Computed values

HSE06 run on CaN5OTa3 (No. 45) finished: calculated bandgap = 1.13 eV
HSE06 run on Hf2N2O19Sc4Si6 (No. 12) finished: calculated bandgap = 4.13 eV
r2SCAN+rVV10 run on CsGeHgRb (No. 40) finished: calculated bandgap = 0.61 eV
r²SCAN run on Ge4In3PdRh2 (No. 139) finished: calculated bandgap = 0.00 eV
HSE06 run on Cd6KScTe8 (No. 164) finished: calculated bandgap = 1.83 eV
HSE06 run on HgSn2Se3 (R3m) finished: calculated bandgap = 0.51 eV
HSE06 run on AgAs6LiSi3Sn2 (No. 23) finished: calculated bandgap = 0.81 eV
HSE06 run on 4H-indium monoantimonide (remark: without spin-orbit coupling) finished: calculated bandgap = 0.30 eV; vs lab value: InSb (sphalerite, F-43m): band gap 0.18 eV (at Γ)
evGW0 run on AgZnBeAlSe4 (I-4) finished: calculated bandgap = 3.17 eV
r²SCAN run on LiO3Pa (No. 167) finished: calculated bandgap = 3.62 eV
r²SCAN run on Mg3Zr4NbN8 (R-3m) finished: calculated bandgap = 0.00 eV
HSE06 run on thorium dinitride (ThN2) (No. 205) finished: calculated bandgap = 2.54 eV
r²SCAN run on B2BeN4Si (No. 82) finished: calculated bandgap = 4.10 eV
r²SCAN run on SrCaLuInTe4 (P2/m) finished: calculated bandgap = 1.05 eV
HSE06 run on Zn4Te3Se (P-43m) finished: calculated bandgap = 2.08 eV
HSE06 run on Ba2O6SrW (No. 148) finished: calculated bandgap = 4.50 eV
HSE06 run on Ta3O7F (Cmmm) finished: calculated bandgap = 3.77 eV
HSE06 run on magnesium germanium diarsenide (MgGeAs2) (No. 122) finished: calculated bandgap = 1.57 eV
r2SCAN+rVV10 run on ordered Ga0.875Al0.125Sb0.5As0.5 (No. 111) finished: calculated bandgap = 0.57 eV
r²SCAN run on ordered Ga0.5Al1.5S3 (No. 7) finished: calculated bandgap = 3.02 eV
HSE06 run on Br2NiPtS2 (No. 164) finished: calculated bandgap = 1.42 eV
HSE06 run on AlF5HK2O (No. 3) finished: calculated bandgap = 7.20 eV
HSE06 run on PbC2N2H7I2Br (P1) finished: calculated bandgap = 2.44 eV
HSE06 run on alpha-aluminium trifluoride (No. 167) finished: calculated bandgap = 10.52 eV; vs lab value: band gap 11.0 eV (approximate value)